DFT results

Ge3Pb3C2 (R3m) by GGA-PBEsol => electronic DOS in a window of about ±0.2 eV centered on the Fermi energy 0.257 states/eV per atom
NiBaSTe (Pmm2), at 4 GPa by DFT-LDA (remark: doubtful: the average over energy may be far from the value at the Fermi level itself, and can even change the other way) => electronic DOS in a window of about ±0.2 eV centered on the Fermi energy 0.572 states/eV per atom
Ti4CN3 (Pm-3m) by GGA-PBE => electronic DOS in a window of about ±0.2 eV centered on the Fermi energy 0.368 states/eV per atom, Voigt–Reuss–Hill shear modulus 204.2 GPa, polycrystalline Young's modulus (Hill) 489.9 GPa, elastic constant C11 592.1 GPa, elastic constant C12 111.4 GPa, elastic constant C44 183.1 GPa
Ni2IrCoSi4 (Pm) by GGA-PBE => electronic DOS in a window of about ±0.2 eV centered on the Fermi energy 0.368 states/eV per atom
Mo2CeCSi2 (P4/mmm), +0.5% biaxial strain in the (110) plane by GGA-PBE (remark: doubtful) => electronic DOS in a window of about ±0.2 eV centered on the Fermi energy 0.818 states/eV per atom
Si5CGe4 (R3m), -1% uniaxial strain along [0001] by GFN1-xTB (tight binding) => electronic DOS in a window of about ±0.2 eV centered on the Fermi energy 0.059 states/eV per atom, total energy per atom referenced to zero strain 0.947 meV/atom, uniaxial stress σ (positive in tension) -1.512 GPa
Cu3Ni5 (I4/mmm) by r²SCAN => electronic DOS in a window of about ±0.2 eV centered on the Fermi energy 0.928 states/eV per atom, spin polarization around the Fermi energy -65.64 %, maximum local spin moment 0.589 Bohr magnetons
Al2NiRu (Cmmm), +3% uniaxial strain along [100] by GGA-PBEsol => electronic DOS in a window of about ±0.2 eV centered on the Fermi energy 0.255 states/eV per atom, total energy per atom referenced to zero strain 8.259 meV/atom, uniaxial stress σ (positive in tension) 6.900 GPa